DFT results

1. CaS3 (P-421m): DFT-HSE06 calculated VBM–CBM gap 2.6 eV
2. ZrTi2Pt3Si3 (P3m1), -2% biaxial strain in the (0001) plane: PBEsol0 calculated VBM–CBM gap 2.4 eV
3. Nb₅TaLi₂O₁₆ (P1): DFT (LDA) calculated VBM–CBM gap 2.9 eV
4. Rh₂LaSi₂C (I4/mmm): DFT-PBEsol calculated VBM–CBM gap 0.0 eV
5. AlGa₄P₂As₃ (R3m), under biaxial strain of -3% in the (0001) plane: DFT-HSE06 calculated VBM–CBM gap 1.6 eV
6. K₄NaCsI₆ (C2/m): DFT-HSE06 calculated VBM–CBM gap 4.8 eV
7. BaTiO3 (Amm2): DFT-HSE06 calculated VBM–CBM gap 3.7 eV; vs observed: BaTiO3 (tetragonal perovskite): band gap 3.2 eV (approximate value)
8. beta-PbO (Pbcm), under biaxial strain of +0.5% in the (100) plane: DFT-HSE06 calculated VBM–CBM gap 3.0 eV; vs observed: unstrained PbO (massicot, Pbcm): band gap 2.8 eV